Calculations on rock-salt zinc oxide (space group Fm-3m, No. 225) with r²SCAN (remark: doubtful) yield a hole mass (harmonic mean over directions) of 0.787 m_e. Experiment gives ZnO (wurtzite, P63mc) a hole mass of 0.59 m_e.
Calculations on AlIn2N3 (space group P-3m1, No. 164) (at 8 GPa) with r²SCAN (remark: doubtful) yield a hole mass (harmonic mean over directions) of 0.679 m_e.
With GGA-PBE, we obtain for Ge2HfSnO6 (space group I4mm) (at 6 GPa) a hole mass (harmonic mean over directions) of 0.970 m_e.
With revTPSS, we obtain for HgPbSeTe (space group R3m, No. 160) a hole mass (harmonic mean over directions) of 0.723 m_e.
With PBE+SOC, we obtain for AlGaP2 (space group Pmc21, No. 26) (shear strain of +1.12% between the [010] and [001] directions) a hole mass (harmonic mean over directions) of 0.383 m_e.
With GGA-PBE, we obtain for MgO8Zn7 (space group Pm, No. 6) (biaxial ε∥ = +1.6%, (010) plane) a hole mass (harmonic mean over directions) of 0.509 m_e, an energy relative to the unstrained cell of 3.416 meV/atom and a mean in-plane stress, positive in tension of 2.951 GPa.
Calculations on Hf2MgO6Zn (space group R3, No. 146) (biaxial ε∥ = -1.6%, (0001) plane) with r²SCAN (remark: doubtful) yield a hole mass (harmonic mean over directions) of 2.350 m_e and an energy relative to the unstrained cell of 7.733 meV/atom.
Calculations on Al2AsSb (space group P-4m2, No. 115) (uniaxial strain ε = -2% along [100]) with GGA-PBEsol yield a hole mass (harmonic mean over directions) of 0.187 m_e, an energy relative to the unstrained cell of 3.096 meV/atom and a uniaxial stress, positive in tension of -1.874 GPa.
Calculations on β-dipotassium carbonate (space group C2/c, No. 15) (uniaxial strain ε = +1.5% along [010]) with PBE+D3 (remark: doubtful) yield a hole mass (harmonic mean over directions) of 4.500 m_e.
With PBE+D3(BJ), we obtain for silver aluminium sulfide (space group P3m1, No. 156) (uniaxial strain ε = +1% along [1-100]) a hole mass (harmonic mean over directions) of 0.708 m_e, an energy relative to the unstrained cell of 0.597 meV/atom and a uniaxial stress, positive in tension of 1.056 GPa.
With GGA-PBEsol, we obtain for CaO6PbZr2 (space group P4/mmm, No. 123) (remark: doubtful) a hole mass (harmonic mean over directions) of 1.797 m_e.
Calculations on CdMg3O4 (space group Pm-3m, No. 221) (constrained to the Mg3NiO4 lattice) with GGA-PBEsol (remark: doubtful) yield a hole mass (harmonic mean over directions) of 0.539 m_e.